First-principles data

When the Pd₅V(100) surface (Cmmm) (d_slab = 3.8 Å) is calculated with HSE, the DOS near EF (about ±0.2 eV) is 0.407 states/eV per atom, the spin polarization near the Fermi level is 28.64 % and the largest single-site spin moment (m_max) is 1.743 Bohr magnetons.
We ran r2SCAN+rVV10 on a 2D form of RhInBr₆ (C2) (2L) (remark: doubtful) and found that its directionally averaged hole effective mass (harmonic mean) is 3.000 mₑ.
We ran r2SCAN+rVV10 on the (10-10) surface of Nb2IrCo3 (P63/mmc) (4.1 Å film) and found that its surface energy per unit area is 3.04 J m⁻².
We ran r²SCAN on the CuNi₂(001) surface (I4₁/amd) (d_slab = 15.7 Å) and found that its DOS near EF (about ±0.2 eV) is 0.937 states/eV per atom and its largest single-site spin moment (m_max) is 0.707 Bohr magnetons.
When the ZrIn₂Cl₆(001) surface (C2/m) (d_slab = 17.2 Å) is calculated with HSE (remark: doubtful: it includes the strain energy of another functional's geometry), the surface energy per unit area is -0.01 J m⁻².
When a (10-10) film of NaSrBi (about 7 Å thick (on the ordered crystal's own axes), with Ca for the outermost Sr) is calculated with HSE, the ionisation energy is 3.70 eV.
We ran WC on MnP-type platinum monogermanide (Pnma) and found that its DOS near EF (about ±0.2 eV) is 0.254 states/eV per atom.
When neutral Sc_Sr in RuScSr₂O₆ (C2/m) (30-site supercell) is calculated with r²SCAN (remark: not the ground state), the mean radial displacement of the defect's first coordination shell (positive outward) is -0.065 Å and the maximum host-atom displacement Δr_max is 0.479 Å.
When neutral Ga_Sr in Ga₂Ag₃Sr (P1̄) (24-atom host supercell, chemical potentials taken from the elemental phases) is calculated with r²SCAN, the formation energy E_f is 2.83 eV.
When Ru substituting for Ta in L12 TaCo3 (Pm-3m) (1 in 8) is calculated with GGA-PBEsol, the ΔE_sub is 1.95 eV.
When neutral Rhᵢ in Sn₂RhLa₆ (P31m) (27-atom host supercell, chemical potentials taken from the elemental phases) is calculated with optPBE-vdW (remark: doubtful: it includes the strain energy of another functional's geometry), the formation energy E_f is -1.56 eV.
When a neutral H interstitial in PbSnS2 (P3m1) (36-atom cell) is calculated with LDA, the DOS near EF (about ±0.4 eV) is 0.163 states/eV per atom.
When a neutral H interstitial in LaCuGa (P31m) (27-atom cell) is calculated with HSE, the DOS near EF (about ±0.4 eV) is 0.430 states/eV per atom.
We ran HSEsol on Ga₆Cd₃Zn₂LiBa₃ (C2) and found that its calculated bandgap energy is 0.00 eV.
We ran TM on the RhRu₅(100) surface (C2/m) (d_slab = 14.1 Å) and found that its DOS near EF (about ±0.2 eV) is 1.056 states/eV per atom.
When the Al₂AgSrSi(100) surface (Imm2) (d_slab = 6.3 Å) is calculated with HSE, the E_vac − EF is 3.79 eV.
We ran r²SCAN on neutral Rh_Mn in Rh₂MnTi (P4/mmm) (32-site supercell) and found that its DOS near EF (about ±0.4 eV) is 0.386 states/eV per atom, its spin polarization near the Fermi level is -9.41 %, its total magnetic moment per cell is 37.48 Bohr magnetons and its largest single-site spin moment (m_max) is 4.156 Bohr magnetons.
We ran MS1 on SnAl₃Pt₄Y₂ (C222) and found that its DOS near EF (about ±0.4 eV) is 0.453 states/eV per atom.
We ran SevenNet-0 (machine-learned potential) on neutral V_Co in CoFe₃ (I4/mmm) (iron-rich, 32 atoms/cell) and found that its formation energy E_f is 1.37 eV.
When the GaTi₃(111) surface (Pm3̄m) (d_slab = 13.7 Å) is calculated with GGA-PBEsol, the E_vac − EF is 4.38 eV.
We ran rigid-ion Morse (force field) on Mg2GeSiO6 (P21/c) and found that its bulk modulus B is 230 GPa.
We ran GGA-PBEsol on Mn_Fe in Fe₂RbTe₃ (C222₁) (1 out of 8) and found that its ΔE_sub is -0.38 eV.
We ran GGA-PBEsol on Na_Li in LuLi₂KSb₂ (P3̄m1) (1 out of 18) and found that its ΔE_sub is 0.52 eV.
When a neutral V-on-Ta antisite (site 2 of 2) in Ta4VN5 (P-6m2) (40-atom cell) is calculated with r²SCAN, the DOS near EF (about ±0.4 eV) is 0.084 states/eV per atom.